{"formula": "gaseous WCl2Br3", "case": "name: tribromodichlorotungsten", "xc": "ωB97X-D3(BJ)", "shortest W-Cl distance (center to ligand) [Å]": 2.214, "longest W-Cl distance (center to ligand) [Å]": 2.296, "shortest W-Br distance (center to ligand) [Å]": 2.383, "longest W-Br distance (center to ligand) [Å]": 2.438, "smallest Br-W-Br angle [degrees]": 89, "largest Br-W-Br angle [degrees]": 118}
{"formula": "gaseous WCl5(C2H4)⁺", "case": "singlet, cation of: pentachloro(ethylene)tungsten", "xc": "ωB97X-D3(BJ)", "shortest W-Cl distance (center to ligand) [Å]": 2.179, "longest W-Cl distance (center to ligand) [Å]": 2.247, "W-C distance (center to ligand) [Å]": 2.816, "smallest C2H4-W-Cl angle [degrees]": 79, "largest C2H4-W-Cl angle [degrees]": 180, "smallest Cl-W-Cl angle [degrees]": 89}
{"formula": "gaseous WCl5(OMe)", "xc": "PBE0-D3(BJ)", "shortest W-Cl distance (centre to ligand) [Å]": 2.285, "longest W-Cl distance (centre to ligand) [Å]": 2.321, "W-O distance (centre to ligand) [Å]": 1.814, "intrinsic atomic orbital charge on the central W [e]": 1.47, "Bader charge on the central W [e]": 2.73}
{"formula": "gaseous WCl5(SMe)⁺", "case": "doublet, rearranged, cation of: pentachloro(methanethiolato)tungsten", "xc": "ωB97X-D3(BJ)", "shortest W-Cl distance [Å]": 2.180, "W-S distance [Å]": 2.546}
{"formula": "gaseous WCl5(NHMe2)", "case": "name: pentachloro(dimethylamine)tungsten", "xc": "ωB97X-D3(BJ)", "shortest W-Cl distance (center to ligand) [Å]": 2.257, "longest W-Cl distance (center to ligand) [Å]": 2.317, "W-N distance [Å]": 2.303, "smallest Cl-W-Cl angle [degrees]": 89, "largest Cl-W-Cl angle [degrees]": 177, "smallest Cl-W-N angle [degrees]": 79}
{"formula": "gaseous WCl5(OEt)⁻", "case": "doublet, anion of: pentachloro(ethoxo)tungsten", "xc": "ωB97X-D3(BJ)", "shortest W-Cl distance (center to ligand) [Å]": 2.328, "longest W-Cl distance (center to ligand) [Å]": 2.388, "W-O distance [Å]": 1.822, "smallest Cl-W-Cl angle [degrees]": 87, "largest Cl-W-Cl angle [degrees]": 179, "smallest Cl-W-O angle [degrees]": 86}
{"formula": "gaseous WCl5(NEtMe)", "case": "name: pentachloro(ethylmethylamido)tungsten", "xc": "ωB97X-D3(BJ)", "shortest W-Cl distance (center to ligand) [Å]": 2.295, "longest W-Cl distance (center to ligand) [Å]": 2.321, "W-N distance [Å]": 1.917, "smallest Cl-W-Cl angle [degrees]": 88, "largest Cl-W-Cl angle [degrees]": 179, "smallest Cl-W-N angle [degrees]": 88}
{"formula": "gaseous WCl5(NH2)", "xc": "PBE0-D3(BJ)", "shortest W-Cl distance (centre to ligand) [Å]": 2.280, "longest W-Cl distance (centre to ligand) [Å]": 2.311, "W-N distance (centre to ligand) [Å]": 1.937, "intrinsic atomic orbital charge on the central W [e]": 1.42, "Bader charge on the central W [e]": 2.65}
{"formula": "gaseous WCl5(NCMe)⁺", "case": "singlet, cation of: (acetonitrile)pentachlorotungsten", "xc": "ωB97X-D3(BJ)", "shortest W-Cl distance (center to ligand) [Å]": 2.185, "longest W-Cl distance (center to ligand) [Å]": 2.247, "W-N distance [Å]": 2.224, "smallest Cl-W-Cl angle [degrees]": 89, "largest Cl-W-Cl angle [degrees]": 165, "smallest Cl-W-N angle [degrees]": 82}
{"formula": "gaseous WCl5(SMe)", "xc": "PBE0-D3(BJ)", "shortest W-Cl distance (centre to ligand) [Å]": 2.272, "longest W-Cl distance (centre to ligand) [Å]": 2.305, "W-S distance (centre to ligand) [Å]": 2.333, "intrinsic atomic orbital charge on the central W [e]": 1.26, "Bader charge on the central W [e]": 2.48}
{"formula": "gaseous WCl3(OiPr)3", "xc": "PBE0-D3(BJ)", "shortest W-Cl distance (centre to ligand) [Å]": 2.319, "longest W-Cl distance (centre to ligand) [Å]": 2.390, "shortest W-O distance (centre to ligand) [Å]": 1.824, "longest W-O distance (centre to ligand) [Å]": 1.840, "intrinsic atomic orbital charge on the central W [e]": 1.72, "Bader charge on the central W [e]": 2.95}